## cubic Nb3Sn, substitutional Y on the Nb site, 1 out of 24
DFT-PBEsol results
substitution energy E_sub: 0.8 eV

## Mg2SeTe (R3m), Bi substituting for Se, 1 in 16
PET-OMat-S (machine-learned potential) results
substitution energy E_sub: 3.0 eV

## TiNb6Ga (Amm2, No. 38), substitutional Ta on the Ti site, 1 out of 4
DFT (r2SCAN) results
substitution energy E_sub: 0.2 eV

## K2TeS3 (P21/c), Se substituting for Te, 1 in 4
DFT (r2SCAN) results
substitution energy E_sub: 0.7 eV

## HfSn2PtS8 (P3m1), Br substituting for S (site 6 of 8), 1 in 24
rVV10 results
remark: doubtful
substitution energy E_sub: -0.1 eV

## BaAu (Pnma, No. 62), substitutional Zn on the Au site, 1 out of 16
vdW-DF3-opt1 results
remark: doubtful: it includes the strain energy of another functional's geometry
substitution energy E_sub: 1.1 eV

## InAs, substitutional Re on the In site, 1 out of 16
hybrid DFT (HSE06) results
remark: doubtful: it includes the strain energy of another functional's geometry
substitution energy E_sub: 3.1 eV

## NbS (P-3m1, No. 164), substitutional B on the S site, 1 out of 18
DFT-PBEsol results
remark: doubtful
substitution energy E_sub: 1.3 eV

## HfTaC2 (R-3m, No. 166), substitutional Nb on the Ta site, 1 out of 7
DFT (LDA) results
remark: doubtful: it includes the strain energy of another functional's geometry
substitution energy E_sub: 0.2 eV

## Mg5Al9 (R-3m, No. 166), substitutional Pb on the Al site (site 1 of 3), 1 out of 36
DFT (LDA) results
remark: doubtful: it includes the strain energy of another functional's geometry
substitution energy E_sub: 0.3 eV

## stibnite Sb2S3 (Pnma, No. 62), substitutional Ge on the Sb site (3-fold site), 1 out of 16
DFT (LDA) results
remark: doubtful: it includes the strain energy of another functional's geometry
substitution energy E_sub: 0.7 eV

## full-Heusler LiRhGa2, substitutional Ir on the Rh site, 1 out of 8
mBEEF results
remark: doubtful: it includes the strain energy of another functional's geometry
substitution energy E_sub: 0.3 eV

## Nb3S4 (P63/m), Co substituting for Nb, 1 in 12
hybrid DFT (HSE06) results
remark: doubtful: it includes the strain energy of another functional's geometry
substitution energy E_sub: 1.6 eV

## Ti3Pd5 (P4/mmm, No. 123), substitutional Sr on the Ti site (next to 10 Pd and 4 Ti), 1 out of 12
MS-B86bl results
remark: doubtful: it includes the strain energy of another functional's geometry
substitution energy E_sub: 2.9 eV

## BeHg3S4 (P1, No. 1), substitutional Al on the Hg site (site 3 of 3), 1 out of 12
PET-MAD-S 1.6 (machine-learned potential) results
substitution energy E_sub: -2.6 eV

## NbSe2 (P63/mmc, No. 194), substitutional Lu on the Nb site (site 2 of 2), 1 out of 12
vdW-DF-cx results
remark: doubtful: it includes the strain energy of another functional's geometry
substitution energy E_sub: -0.5 eV